Computed values

DFT-PBEsol predicts that a two-dimensional structure of Ga₃Al₅Te₄Se₄ (remark: doubtful) has an ionization energy of 5.14 eV.
DFT-PBEsol predicts that ordered In₁.₅Al₀.₅O₃ (R3, no. 146) has a volume of 11.5 A^3/atom.
DFT-r2SCAN gives a vanadium substitutional on Ta in ordered Ta₀.₅Nb₀.₅N (P6̄m2, no. 187) (1 out of 9) a substitution energy E_sub of 0.09 eV.
DFT-HSE06 predicts that a sheet of HfZr2Se6 has an ionization energy of 6.01 eV.
DFT-PBE predicts that Na6SbBi (P-6m2) has a lattice constant a of 5.425 Å and a unit-cell parameter c of 9.649 Å.
DFT-PBEsol gives the point defect V(Sb)⁰ (site 3 of 5) in ordered In₀.₂Al₀.₈Sb (P1, no. 1) (cell size N_atoms = 30) (remark: doubtful: the moment doesn't fit the electron count, so bands are partly filled on this k-mesh) a total magnetization of the cell of 0.777 μB and a max. atomic spin moment m_s of 0.105 μB.
MACE-MPA-0 (machine-learned potential) predicts that the ordered Mg₀.₂₅Cd₀.₇₅O(010) surface (Amm2, no. 38) (4.3 Å thin film) has a specific surface energy of 1.59 J/m2.
DFT (LDA) gives the point defect As(S) (next to 3 Nb) in MoNbS₄ (P6̄m2, no. 187) (1 out of 16) a density of states N(E) averaged over approximately E_F ± 0.4 eV of 0.408 states/eV per atom.